When ZnSe(110) on a LaCrO3(100) substrate is calculated with r²SCAN+rVV10 with HSE06 band edges, the valence-band offset (ZnSe minus LaCrO3) is 1.44 eV and the conduction-band offset (ZnSe minus LaCrO3) is -0.628 eV.

When MgI2(0001) on a KCuO2(010) substrate, fit 2 is calculated with r²SCAN+rVV10 with HSE06 band edges, the valence-band offset (MgI2 minus KCuO2) is -2.17 eV and the conduction-band offset (MgI2 minus KCuO2) is -0.978 eV.

When Gd3BiO3(20-1) on a Ge(111) substrate, fit 2 is calculated with r²SCAN+rVV10 with HSE06 band edges (remark: 4f levels left out), the valence-band offset (Gd3BiO3 minus Ge) is 0.302 eV and the conduction-band offset (Gd3BiO3 minus Ge) is 0.252 eV.

When Pnma LaYO3(001) on Fm-3m GeTe(100), fit 3 is calculated with r²SCAN+rVV10 with HSE06 band edges, the valence-band offset (LaYO3 minus GeTe) is -3.32 eV and the conduction-band offset (LaYO3 minus GeTe) is 2.76 eV.

When OsAl2(001) on a TaON(100) substrate, fit 2 is calculated with r²SCAN+rVV10 with HSE06 band edges, the valence-band offset (OsAl2 minus TaON) is 2.39 eV and the conduction-band offset (OsAl2 minus TaON) is 0.346 eV.

We ran r²SCAN+rVV10 with HSE06 band edges on Ag2ZnSnS4(001) on a CaMoO4(001) substrate and found that its valence-band offset (Ag2ZnSnS4 minus CaMoO4) is 3.54 eV and its conduction-band offset (Ag2ZnSnS4 minus CaMoO4) is 0.0466 eV.

We ran r²SCAN+rVV10 with HSE06 band edges on ZnAl2O4(110) on a SrTiO3(110) substrate and found that its valence-band offset (ZnAl2O4 minus SrTiO3) is 0.00218 eV and its conduction-band offset (ZnAl2O4 minus SrTiO3) is 2.71 eV.

When K3Bi(0001) on a SiC(111)B (F-43m) substrate is calculated with r²SCAN+rVV10 with HSE06 band edges, the valence-band offset (K3Bi minus SiC) is 0.365 eV and the conduction-band offset (K3Bi minus SiC) is -1.69 eV.

We ran r²SCAN+rVV10 with HSE06 band edges on Si2N2O(010) on a B(10-11) substrate and found that its valence-band offset (Si2N2O minus B) is -3.11 eV and its conduction-band offset (Si2N2O minus B) is 1.49 eV.

When triclinic HfZrO4(101) [baddeleyite (-101)] on a ZnO(10-10) substrate is calculated with r²SCAN+rVV10 with HSE06 band edges, the valence-band offset (HfZrO4 minus ZnO) is -0.214 eV and the conduction-band offset (HfZrO4 minus ZnO) is 2.63 eV.

We ran r²SCAN+rVV10 with HSE06 band edges on CaF2(110) on an In6S7(101) substrate and found that its valence-band offset (CaF2 minus In6S7) is -4.97 eV and its conduction-band offset (CaF2 minus In6S7) is 3.82 eV.

We ran r²SCAN+rVV10 with HSE06 band edges on Pnma AlO2H(100) on Fd-3m Si(100) and found that its valence-band offset (AlO2H minus Si) is -4.02 eV and its conduction-band offset (AlO2H minus Si) is 2.72 eV.

We ran r²SCAN+rVV10 with HSE06 band edges on InGaP2(100) [zincblende (110)] on a CaO(100) substrate and found that its valence-band offset (InGaP2 minus CaO) is 2.06 eV and its conduction-band offset (InGaP2 minus CaO) is -1.47 eV.

We ran r²SCAN+rVV10 with HSE06 band edges on TaON(100) on an Ag2O3(010) substrate and found that its valence-band offset (TaON minus Ag2O3) is 0.464 eV and its conduction-band offset (TaON minus Ag2O3) is 1.84 eV.

When tetragonal ZrO2(100) on a cubic GaN(110) substrate is calculated with r²SCAN+rVV10 with HSE06 band edges, the valence-band offset (ZrO2 minus GaN) is -1.37 eV and the conduction-band offset (ZrO2 minus GaN) is 1.32 eV. In the lab, the interface of GaN with ZrO2 shows a valence band offset of 1 eV (GaN's edge is the higher, film, ZrO2 by atomic layer deposition, XPS) and a conduction band offset of 1.2 eV (ZrO2's edge is the higher, film, ZrO2 by atomic layer deposition, XPS).

When GeSe(100) on a PbCl2(001) substrate is calculated with r²SCAN+rVV10 with HSE06 band edges, the valence-band offset (GeSe minus PbCl2) is 2.37 eV and the conduction-band offset (GeSe minus PbCl2) is -0.555 eV.

When P21/m ZrS3(001) on P42/mnm TiO2(110) is calculated with r²SCAN+rVV10 with HSE06 band edges, the valence-band offset (ZrS3 minus TiO2) is 1.47 eV and the conduction-band offset (ZrS3 minus TiO2) is 0.0637 eV.

We ran r²SCAN+rVV10 with HSE06 band edges on CaPtO3(110) on an Y3TaO7(100) substrate, fit 2 and found that its valence-band offset (CaPtO3 minus Y3TaO7) is 0.711 eV and its conduction-band offset (CaPtO3 minus Y3TaO7) is -1.25 eV.

When PtS(112) on a Si(100) substrate, fit 3 is calculated with r²SCAN+rVV10 with HSE06 band edges, the valence-band offset (PtS minus Si) is -0.0680 eV and the conduction-band offset (PtS minus Si) is 0.383 eV.

We ran r²SCAN+rVV10 with HSE06 band edges on Pm-3m SrTiO3(100) on I-42d CuBSe2(101) and found that its valence-band offset (SrTiO3 minus CuBSe2) is -2.41 eV and its conduction-band offset (SrTiO3 minus CuBSe2) is -1.42 eV.

We ran r²SCAN+rVV10 with HSE06 band edges on CdZnTe2(100) [zincblende (110)] on a WSe2(0001) substrate and found that its valence-band offset (CdZnTe2 minus WSe2) is -0.186 eV and its conduction-band offset (CdZnTe2 minus WSe2) is -0.0723 eV.

When P-3m1 Ac2O3(0001) on I-42d SiO2(001) is calculated with r²SCAN+rVV10 with HSE06 band edges, the valence-band offset (Ac2O3 minus SiO2) is 2.99 eV and the conduction-band offset (Ac2O3 minus SiO2) is 0.0408 eV.

We ran r²SCAN+rVV10 with HSE06 band edges on ThCl4(001) on a Ba3P4(110) substrate and found that its valence-band offset (ThCl4 minus Ba3P4) is -3.55 eV and its conduction-band offset (ThCl4 minus Ba3P4) is 0.461 eV.

We ran r²SCAN+rVV10 with HSE06 band edges on LaNbO4(110) on a TiNb3O6(11-20) substrate and found that its valence-band offset (LaNbO4 minus TiNb3O6) is -1.81 eV and its conduction-band offset (LaNbO4 minus TiNb3O6) is 2.10 eV.

When I4/mmm Ca4Bi2O(001) on I-42d AgInTe2(001) is calculated with r²SCAN+rVV10 with HSE06 band edges, the valence-band offset (Ca4Bi2O minus AgInTe2) is 1.15 eV and the conduction-band offset (Ca4Bi2O minus AgInTe2) is 1.28 eV.

When P63mc ZnO(10-10) on C2/c BiVO4(11-1) is calculated with r²SCAN+rVV10 with HSE06 band edges, the valence-band offset (ZnO minus BiVO4) is -0.0818 eV and the conduction-band offset (ZnO minus BiVO4) is -0.699 eV.

We ran r²SCAN+rVV10 with HSE06 band edges on Rb2Te(110) on a tetragonal BaTiO3(210) substrate, fit 2 and found that its valence-band offset (Rb2Te minus BaTiO3) is 1.30 eV and its conduction-band offset (Rb2Te minus BaTiO3) is 0.538 eV.

When NaCl(100) on an orthorhombic SrZrO3(010) substrate is calculated with r²SCAN+rVV10 with HSE06 band edges, the valence-band offset (NaCl minus SrZrO3) is -0.404 eV and the conduction-band offset (NaCl minus SrZrO3) is 0.978 eV.

We ran r²SCAN+rVV10 with HSE06 band edges on MgMoN2(0001) on a WSe2(0001) substrate and found that its valence-band offset (MgMoN2 minus WSe2) is 1.17 eV and its conduction-band offset (MgMoN2 minus WSe2) is 1.03 eV.

We ran r²SCAN+rVV10 with HSE06 band edges on TaON(11-1) on a CdTe(100) substrate and found that its valence-band offset (TaON minus CdTe) is -2.35 eV and its conduction-band offset (TaON minus CdTe) is -0.564 eV.

When CoF2(101) on a SnO2(101) substrate, fit 3 is calculated with r²SCAN+rVV10 with HSE06 band edges, the valence-band offset (CoF2 minus SnO2) is 0.896 eV and the conduction-band offset (CoF2 minus SnO2) is 3.01 eV.

When B(11-20) on an InP(110) substrate is calculated with r²SCAN+rVV10 with HSE06 band edges, the valence-band offset (B minus InP) is 0.945 eV and the conduction-band offset (B minus InP) is 1.62 eV.